Relaxed structures from a DFT study of Ta on Mo's site next to a vacancy of S in MoS2 (P63/mmc); 2H polytype, at the measured lattice

They can include metastable forms, forms that only their symmetry keeps from distorting, and reference structures, such as a clean host or a free molecule. Many lattices were held, and may come from another functional. Learned potentials proposed many of the starting structures, and made any amorphous part.

A supercell with the defect (39 Mo, 79 S and 1 Ta atoms, charge -1), relaxed in r2SCAN:
119
Lattice="12.676 0 0 1.5845 -2.7444 -12.324 1.5845 13.7222 0" pbc="T T T"
S 12.65 -1.839 -10.885
S 3.183 -1.819 -10.821
S 6.343 -1.821 -10.782
S 9.512 -1.811 -10.816
S 4.755 0.919 -10.769
S 7.92 0.916 -10.771
S 11.077 0.901 -10.804
S 14.271 0.928 -10.819
S 3.169 3.665 -10.774
S 6.334 3.662 -10.769
S 9.505 3.655 -10.775
S 12.671 3.666 -10.783
S 4.745 6.409 -10.778
S 7.921 6.4 -10.78
S 11.093 6.408 -10.783
S 14.256 6.407 -10.778
S 3.145 9.15 -10.809
S 6.336 9.147 -10.791
S 12.69 9.149 -10.819
S 9.503 9.15 -10.795
Mo 11.124 -0.951 -9.292
Ta 1.532 -0.942 -9.285
Mo 4.731 10.061 -9.253
Mo 11.109 10.077 -9.261
Mo 14.242 10.115 -9.295
Mo 4.76 -0.912 -9.225
Mo 7.936 -0.918 -9.227
Mo 3.17 1.835 -9.222
Mo 6.338 1.831 -9.215
Mo 9.51 1.818 -9.225
Mo 12.659 1.817 -9.248
Mo 4.747 4.585 -9.218
Mo 7.924 4.575 -9.22
Mo 11.091 4.58 -9.226
Mo 14.255 4.578 -9.224
Mo 3.155 7.335 -9.23
Mo 6.335 7.323 -9.23
Mo 9.509 7.324 -9.233
Mo 12.677 7.336 -9.232
Mo 7.922 10.069 -9.236
S 11.128 0.842 -7.702
S 1.548 0.885 -7.681
S 4.748 0.912 -7.667
S 7.93 0.907 -7.667
S 12.669 3.646 -7.681
S 3.161 3.663 -7.666
S 6.336 3.667 -7.665
S 9.515 3.652 -7.67
S 4.744 6.427 -7.671
S 7.924 6.414 -7.675
S 11.095 6.421 -7.676
S 14.253 6.417 -7.674
S 3.121 9.224 -7.706
S 6.323 9.16 -7.689
S 9.523 9.165 -7.694
S 12.701 9.222 -7.701
S 4.71 11.88 -7.684
S 7.931 11.889 -7.673
S 11.166 11.881 -7.698
S 1.581 -0.918 -4.639
S 4.753 -0.916 -4.64
S 7.925 -0.916 -4.64
S 11.096 -0.918 -4.639
S 3.169 1.828 -4.64
S 6.338 1.83 -4.64
S 9.509 1.828 -4.64
S 12.676 1.827 -4.64
S 1.585 4.573 -4.639
S 4.754 4.574 -4.638
S 7.923 4.574 -4.639
S 11.093 4.574 -4.639
S 3.169 7.319 -4.638
S 6.338 7.318 -4.638
S 9.508 7.318 -4.639
S 12.677 7.319 -4.639
S 4.752 10.062 -4.639
S 7.923 10.061 -4.64
S 11.094 10.063 -4.64
S 14.262 10.066 -4.638
Mo 1.585 0.913 -3.084
Mo 4.754 0.914 -3.085
Mo 7.923 0.915 -3.086
Mo 11.093 0.913 -3.084
Mo 3.17 3.659 -3.084
Mo 6.339 3.659 -3.084
Mo 9.508 3.659 -3.085
Mo 12.677 3.658 -3.084
Mo 1.585 6.403 -3.083
Mo 4.754 6.404 -3.083
Mo 7.923 6.404 -3.083
Mo 11.092 6.404 -3.084
Mo 3.169 9.148 -3.083
Mo 6.338 9.148 -3.084
Mo 9.508 9.148 -3.084
Mo 12.677 9.148 -3.083
Mo 4.753 11.892 -3.084
Mo 7.923 11.892 -3.086
Mo 11.093 11.892 -3.085
Mo 14.261 11.892 -3.079
S 3.17 1.829 -1.529
S 6.339 1.829 -1.529
S 9.507 1.83 -1.531
S 12.677 1.829 -1.529
S 1.586 4.573 -1.529
S 4.754 4.573 -1.527
S 7.923 4.574 -1.528
S 11.092 4.574 -1.529
S 3.169 7.318 -1.527
S 6.339 7.319 -1.527
S 9.508 7.319 -1.528
S 12.677 7.318 -1.528
S 1.585 10.061 -1.526
S 4.754 10.063 -1.528
S 7.923 10.064 -1.529
S 11.092 10.062 -1.529
S 3.171 12.807 -1.527
S 6.339 12.807 -1.53
S 9.507 12.807 -1.53
S 12.676 12.807 -1.528
